(10-15) face of ruthenium bearing a layer of surface-bound Me-amd, 1.35 nm² cell, Me-amd: N,N'-dimethylacetamidinate by RPBE//rev-vdW-DF2 (remark: not checked against measurements) => adsorbate formation energy, averaged over all adsorbates at 0.7/nm², with respect to CH<sub>4</sub>(g), NH<sub>3</sub>(g) and H<sub>2</sub>(g) 4.03 eV, adsorbate formation energy, averaged over all adsorbates at 1.5/nm², with respect to CH<sub>4</sub>(g), NH<sub>3</sub>(g) and H<sub>2</sub>(g) 4.26 eV, adsorbate formation energy, averaged over all adsorbates at 2.2/nm², with respect to CH<sub>4</sub>(g), NH<sub>3</sub>(g) and H<sub>2</sub>(g) 4.55 eV, adsorbate formation energy, averaged over all adsorbates at 3.0/nm², with respect to CH<sub>4</sub>(g), NH<sub>3</sub>(g) and H<sub>2</sub>(g) 4.59 eV, adsorbate formation energy, averaged over all adsorbates at 3.7/nm², with respect to CH<sub>4</sub>(g), NH<sub>3</sub>(g) and H<sub>2</sub>(g) 5.26 eV
layer of Mo adatoms on the Si-terminated (10-11) surface of hexagonal MoSi<sub>2</sub>, A = 1.07 nm² by r2SCAN+rVV10//rev-vdW-DF2 (remark: not checked against measurements; the surface itself rearranges; at best metastable in rev-vdW-DF2; may be far too high, as forms that rebuild the surface were set aside) => adlayer formation energy per adsorbate at 19.7/nm², with bulk Mo as the reference state 0.67 eV